We ran optB88-vdW//r²SCAN+rVV10 on the reaction [C6H6N]* + AlMe2(OiPr) → Me* + [C6H6N]AlMe(OiPr) (AlMe2(OiPr) = isopropoxodimethylaluminium) at a full inhibitor layer of aniline (bound by aniline + OH* → C6H6N* + H2O; 4.5 per nm²) on amorphous Al2O3 with 7.2 OH per nm² (1.11 nm² cell) (remark: not checked against measurements; one patch of a glass that a learned potential made; the slab has a lower form) and found that its final-state energy with products adsorbed, relative to reactants at infinite separation is -0.36 eV and its ΔE_rxn (separated reactants → separated products) is 0.69 eV.
When the reaction Si-O + HF → Si-F + H-O of one molecule with one Si-O bond in borosilicate glass (BSG) with 4 B atoms per 15 Si atoms (Si30B8O72 cell) (single typical site: bond length 1.63 Å, Si under attack with 4 O neighbors, departing O with 2 Si neighbors and a bond angle of 126°) is calculated with r²SCAN+rVV10 (remark: the glass is a bond-switching model), the calculated band gap at Γ of the host cell before the molecule is added is 6.20 eV, the calculated Γ-point band gap of the supercell in the pre-reaction complex is 6.17 eV and the calculated band gap Eg of the simulation cell (Γ point, product) is 6.19 eV.